Calculated properties

InAl₄P₄As (R3m), uniaxial strain ε = -2% along [11̄00] by r²SCAN => unit cell dimension a 3.908 Å, lattice parameter c 48.73 Å, theoretical density 3.216 g/cm³, mean nearest-neighbor separation 2.387 Å, shortest bond length from In to its first coordination sphere 2.481 Å, longest center-to-vertex distance in the In coordination polyhedron 2.551 Å
BaTiAs₂ (P6₃/mmc), (0001) biaxial strain, ε = +3.6% by vdW-DF3-opt2 (remark: doubtful) => average DOS within approximately ±0.2 eV of the Fermi level 0.346 states/eV per atom
Rb₂KBr₃ (P3̄m1) by WC => volume per atom 39 Å³ per atom
W₂TaMo₃ (P2/m) by MS-PBEl => average DOS within approximately ±0.2 eV of the Fermi level 0.407 states/eV per atom